Calculated properties

ordered Mo0.75W0.25O3 in P1, triclinic by DFT (r2SCAN) -> static k value 24
HfSeTe in P3m1, trigonal, at 1.5 GPa by LDA (VWN) -> mean density of states in a window of roughly ±0.2 eV centred on EF 0.226 states/eV per atom, mean carrier speed at the Fermi energy 3.796 10⁵ m/s
intermetallic Au7Cu in Fm-3m, cubic by hybrid DFT (HSE06) -> mean density of states in a window of roughly ±0.2 eV centred on EF 0.264 states/eV per atom
InGa2N3 (indium gallium nitride) in Imm2, orthorhombic, at 7.5 GPa by DFT-PBEsol -> a-axis length 3.231 angstrom, lattice parameter b 9.751 angstrom, lattice parameter c 4.607 angstrom, calculated density 6.779 g/cc, mean NN distance 1.951 angstrom, distance from nitrogen to the closest atom in its first coordination shell 1.916 angstrom
BaHfF6 (barium hafnium fluoride) in R-3m, rhombohedral by HLE16 (remark: doubtful) -> me* 7.53 m_0
YHfPt4Ga2 in P-6m2 by PET-OMat-S (machine-learned potential) (remark: without LO-TO splitting) -> highest optical phonon frequency at Γ 205 cm⁻¹
TaMnIr2 in I-4m2 by hybrid DFT (HSE06) (remark: not the ground state) -> second-order elastic constant C13 178.5 GPa, second-order elastic constant C33 341.1 GPa, second-order elastic constant C44 110.3 GPa, maximum spin magnetic moment on a single atom 4.117 μB, Hill-averaged Poisson ratio 0.358, polycrystalline longitudinal elastic wave velocity vl 4.553 km/s
SrMg5N2Sb2 in I4/mmm, tetragonal by DFT-PBEsol -> VRH shear modulus G 56.73 GPa, polycrystalline Young's modulus (Hill) 135.9 GPa, ω_max(Γ) of the simulation cell 479.7 cm⁻¹, Hill-averaged Poisson ratio 0.198, polycrystalline longitudinal elastic wave velocity vl 5.856 km/s, speed of sound (shear waves, polycrystal) 3.593 km/s
NaInHfF6 (sodium indium hafnium fluoride) in P312, trigonal by DFT (r2SCAN) (remark: without LO-TO splitting) -> highest optical phonon frequency at Γ 577 cm⁻¹
intermetallic NbRh2 in Cmmm, orthorhombic by DFT-PBEsol (remark: without LO-TO splitting) -> highest optical phonon frequency at Γ 242 cm⁻¹
VB4 (vanadium boride) in Immm, orthorhombic by hybrid DFT (HSE06) -> V/N 8 Å^3/atom
ZnAlAsSe in R3m, rhombohedral by PET-OMAD-S (machine-learned potential) -> compression modulus 65 GPa
Cs2PtCl2Br2 in Pmm2, orthorhombic, -1% biaxial strain in the (001) plane by HISS -> theoretical smallest direct gap 4.119 eV, strain energy 0.570 meV atom⁻¹, average in-plane stress (σxx + σyy)/2 (tensile > 0) -0.230 GPa
Mg3BeSe4 in P-43m by AM05 (remark: doubtful: it includes the strain energy of another functional's geometry) -> E_mix (ref. MgSe and BeSe, both F-43m) 44.91 meV atom⁻¹
AcHgO6I in P312 by r2SCAN+D3(BJ) -> lowest q = 0 optical phonon frequency ν_opt (minus sign if imaginary) -38.96 cm⁻¹, one-third of the trace of the high-frequency dielectric tensor 3.835, direction-averaged n(0) 1.958, birefringence n∥ − n⊥ relative to the optic axis -0.145
CaTa2O6 in P-31m by DFT-PBEsol -> theoretical smallest direct gap 4.174 eV